DFT results

YRuP (space group P$\bar{6}$2m, No. 189), neutral ruthenium vacancy, 27-atom supercell, referenced to the pure elements | r2SCAN meta-GGA | formation energy: 0.82 eV
WMo$_{14}$Al (space group P4/mmm, No. 123), neutral oxygen interstitial, 32-atom supercell, referenced to the pure elements | DFT (PBEsol) | formation energy: -1.71 eV
antarcticite (CaH$_{12}$O$_6$Cl$_2$), neutral oxygen vacancy (4-fold site), 42-atom supercell, referenced to the pure elements | r2SCAN meta-GGA | formation energy: 3.52 eV
HgSnAs2 (space group I-42d), neutral As-on-Hg antisite, 32-atom cell, from the pure elements | DFT-LDA (remark: doubtful: it includes the strain energy of another functional's geometry) | formation energy: 1.28 eV
Cr2Ir3B5 (space group Imm2), neutral Ir vacancy (4-fold site), 50-atom cell, from the pure elements | HSE06 hybrid DFT (remark: doubtful: it includes the strain energy of another functional's geometry) | formation energy: 3.93 eV
Pd$_3$AuP$_8$ (space group R$\bar{3}$, No. 148), neutral gold-on-palladium antisite, 24-atom supercell, referenced to the pure elements | r2SCAN meta-GGA | formation energy: 1.51 eV
Mo$_3$VSe$_8$ (space group Pmm2, No. 25), neutral molybdenum vacancy (site 3 of 3), 24-atom supercell, referenced to the pure elements | DFT-LDA (remark: doubtful: it includes the strain energy of another functional's geometry) | formation energy: 5.34 eV
Mg$_5$HfAu$_6$ (space group P$\bar{1}$, No. 2), neutral magnesium vacancy (site 3 of 3), 24-atom supercell, referenced to the pure elements | PET-OMAD-S (machine-learned potential) | formation energy: 1.87 eV
ZrIrGa$_2$ (space group Cmcm, No. 63), neutral boron interstitial, 32-atom supercell, referenced to the pure elements | HSE06 hybrid DFT (remark: doubtful: it includes the strain energy of another functional's geometry) | formation energy: 1.52 eV
Mg2YPd3 (space group P4/mmm), neutral O interstitial, 24-atom cell, from the pure elements | r2SCAN meta-GGA | formation energy: -4.27 eV
Cs2HgF6 (space group Fm-3m), neutral F vacancy, 36-atom cell, from the pure elements | DFT-LDA (remark: doubtful: it includes the strain energy of another functional's geometry) | formation energy: 0.94 eV
MgTi$_2$Pd$_4$Zn (space group R$\bar{3}$m, No. 166), neutral magnesium vacancy, 32-atom supercell, referenced to the pure elements | r2SCAN+SOC | formation energy: 2.03 eV
Mg5Y (space group R32), neutral C interstitial, 24-atom cell, Mg-rich | DFT-LDA (remark: doubtful: it includes the strain energy of another functional's geometry) | formation energy: 1.28 eV
Ag$_{12}$In$_6$Sn (space group R$\bar{3}$, No. 148), neutral tin-on-silver antisite (10-fold site), 38-atom supercell, referenced to the pure elements | HSE06 hybrid DFT (remark: doubtful: it includes the strain energy of another functional's geometry) | formation energy: 0.18 eV
ZrNbMoN$_3$ (space group P$\bar{3}$m1, No. 164), neutral molybdenum-on-niobium antisite, 48-atom supercell, referenced to the pure elements | SG4 (remark: doubtful: it includes the strain energy of another functional's geometry) | formation energy: 1.86 eV
α-SrGeP$_2$O$_8$, neutral hydrogen interstitial, 48-atom supercell, referenced to the pure elements | DFT (PBEsol) | formation energy: 1.70 eV